Computed values

Formula  Symmetry  System  Functional  Remark  Result
NaAgC2  P4/mmm  -  r2SCAN+rVV10  -  volume 17.9 Å³/atom
tetragonal Mg₄Ag₃ intermetallic  I4/mmm  (100) surface plane, 5.0 Å thick  HSE06 hybrid DFT  -  work function 3.65 eV
KLiRhF6  P312  neutral F vacancy, 27-atom cell  r2SCAN meta-GGA  -  mean outward shift of the defect site's first shell of neighbours 0.180 Å; largest shift of a host atom 0.409 Å
trigonal Ca₂AsI  P3m1  tin at the arsenic position (Sn_{As}), 11.1% Sn doping  mBJ  -  net spin moment of the cell 1 μB; largest spin moment on one atom 0.435 μB
triclinic InAl₅P₂BiAs₃  P1  -  DFT (PBEsol)  doubtful  electron effective mass 0.33 m_e
AgBrCl  -  neutral Ag vacancy in a sheet, 36-atom cell, from the pure elements  HSE06 hybrid DFT  doubtful: it includes the strain energy of another functional's geometry  formation energy 1.31 eV
orthorhombic WRh intermetallic  Pmma  (100) surface plane, 11.0 Å thick  PET-MAD-S 1.6 (machine-learned potential)  -  surface energy 2.79 J/m2
X1-Lu₂SiO₅  -  selenium at the oxygen position (Se_{O}) (site 2 of 5), 1 in every 20 substituted  r2SCAN meta-GGA  -  substitution energy 4.73 eV